First-principles data

substrate-free SnO2 film (tetragonal rutile, P42/mnm) with (101) orientation and 6 layers of cations, at +2% biaxial strain, bare
functional: r2SCAN+rVV10
remark: not checked against measurements
in-plane stress along the 4.84 Å cell edge in the bulk crystal at the same strain (tensile positive): 5.50 GPa
transverse in-plane stress in an equally strained bulk crystal (⊥ to the cell's 4.84 Å side, tension taken as positive): 6.70 GPa
magnitude of the in-plane shearing stress parallel to the cell's 4.84 Å side in a bulk crystal under identical strain: 0.00 GPa
tensile (+) or compressive (−) surface stress along the cell's 4.84 Å axis: 2.41 N/m
surface stress σs perpendicular to the 4.84 Å cell vector (negative if compressive): 3.06 N/m
magnitude of the surface shear stress along the 4.84 Å cell edge: 0.01 N/m